| formula | space group | method | remark | result |
|---|---|---|---|---|
| YAgSb2 | P4/nmm | the Boltzmann equation for a metal (r2SCAN, scaled by Ziman's formula, with PBEsol's spin-orbit correction) | - | r2SCAN Ziman electron-phonon resistivity at 77 K, SOC-corrected where applicable 5.32 μΩ-cm |
| monoclinic titanium tritelluride | P2_1/m, #11 | rev-vdW-DF2 | - | ΔHf -0.5 eV per atom |
| Y3Ga5O12 | Ia-3d | G0W0 from r2SCAN (with r2SCAN's spin-orbit coupling added) | - | calculated smallest direct gap from G0W0 with spin-orbit coupling 6.03 eV; calculated difference between the direct and fundamental band gaps (G0W0+SOC) 0.00 eV |
| monoclinic FeSiB | C2/m, #12 | r2SCAN, for the best-conducting or the mean polarisation | above a zero of ε1 at 0.59 eV that is too damped to count | lowest plasmon resonance energy (max-conductivity or avg. polarization) 23.15 eV |
| orthorhombic bismuth metasilicate | Cmc2_1, #36 | DFT-r2SCAN | - | shear modulus G 51 GPa; Young modulus 125 GPa |
| monoclinic Zr2InS4 | P2/m, #10 | r2SCAN+rVV10, from the Fermi surface | - | average Drude plasma frequency 2.85 eV |
| tetragonal ScNdGe | I4/mmm, #139 | DFT-r2SCAN | - | density 5.84 g/cm³; E_hull (compound itself excluded from the hull) -47 meV per atom; density of states at the Fermi level 0.49 per eV per atom |
| tetragonal Al4MnCdSe8 | P-4, #81 | r2SCAN+rVV10 | - | ΔHf -1.0 eV per atom |